Calculated properties

optB88-vdW gives In3Au6BiSb2 in P1, No. 1 an electronic density of states near the Fermi level (within about 0.4 eV) of 0.383 states/eV per atom. DFT-PBEsol predicts that ordered Ta0.75Nb0.25Ru in Imm2, No. 44 has an electronic density of states near the Fermi level (within about 0.4 eV) of 0.867 states/eV per atom, a G_VRH of 62.98 GPa, an E_VRH of 175.2 GPa, a maximum zone-centre phonon frequency ω_max of the modelled cell of 236.3 cm-1, an excess enthalpy over a mechanical mixture of Cmmm TaRu and Cmmm NbRu of -0.093 meV per atom and a polycrystalline Poisson's ratio ν (Hill average) of 0.391. DFT-PBEsol predicts that BaNbB4 in Cmmm, No. 65 has an electronic density of states near the Fermi level (within about 0.4 eV) of 0.267 states/eV per atom and a maximum zone-centre phonon frequency ω_max of the modelled cell of 763.0 cm-1. DFT-HSE06 predicts that In2Ga2N3As in Pm, No. 6 has an electronic density of states near the Fermi level (within about 0.4 eV) of 0.075 states/eV per atom. DFT-HSE06 gives Sr2Au4ZnAgAl4 in C2/m (at 0.5 GPa) an electronic density of states near the Fermi level (within about 0.4 eV) of 0.278 states/eV per atom. SG4 predicts that Ta4AlGa3B4 in Cm, No. 8 has an electronic density of states near the Fermi level (within about 0.4 eV) of 0.353 states/eV per atom and an excess enthalpy over a mechanical mixture of Cmcm TaAlB and Cmcm TaGaB of -1.526 meV per atom. optB86b-vdW predicts that Sc2Zr2CoNiZn2 in I4mm has an electronic density of states near the Fermi level (within about 0.4 eV) of 0.834 states/eV per atom. HISS gives Ta3Fe3Ni3Al2Ga in Imm2 an electronic density of states near the Fermi level (within about 0.4 eV) of 0.157 states/eV per atom, a spin polarization near the Fermi level of 71.23 % and a highest spin moment of any atom of 1.754 μB. SCAN gives ordered Mg0.6Zn0.2Cd0.2 in Cm, No. 8 an electronic density of states near the Fermi level (within about 0.4 eV) of 0.307 states/eV per atom. DFT-r2SCAN gives FeMn3Al2 in P4/mmm, No. 123 an electronic density of states near the Fermi level (within about 0.4 eV) of 0.580 states/eV per atom, a maximum zone-centre phonon frequency ω_max of the modelled cell of 348.5 cm-1 and a highest spin moment of any atom of 3.312 μB. DFT-HSE06 gives Ir6Zn3Al2Ga in Immm, No. 71 (+3.6% shear deformation between [001] and [010]) an electronic density of states near the Fermi level (within about 0.4 eV) of 0.194 states/eV per atom, a total energy per atom referenced to zero strain of 7.535 meV per atom and a τ_shear of 4.938 GPa. LDA (VWN) gives MnRh in Pm-3m, No. 221 (remark: not the ground state) an electronic density of states near the Fermi level (within about 0.4 eV) of 1.219 states/eV per atom and a highest spin moment of any atom of 3.419 μB. In the lab, MnRh (tetragonal CuAu (L1_0) type, P4/mmm) shows an ordered moment of 2.3 μB (for Mn, 77 K, neutron diffraction). DFT (LDA) predicts that Nb8CuAg3 in I4mm has an electronic density of states near the Fermi level (within about 0.4 eV) of 0.846 states/eV per atom. DFT-PBEsol gives WNbRuNi in P-1, No. 2 (remark: doubtful: the average over energy may be far from the value at the Fermi level itself, and can even change the other way) an electronic density of states near the Fermi level (within about 0.4 eV) of 0.750 states/eV per atom. DFT-HSE06 gives CoNiB in Fmmm an electronic density of states near the Fermi level (within about 0.4 eV) of 0.280 states/eV per atom, a spin polarization near the Fermi level of -32.90 % and a highest spin moment of any atom of 1.773 μB. DFT-HSE06 predicts that Ti6AlGaC2 in Fm-3m, No. 225 has an electronic density of states near the Fermi level (within about 0.4 eV) of 0.442 states/eV per atom.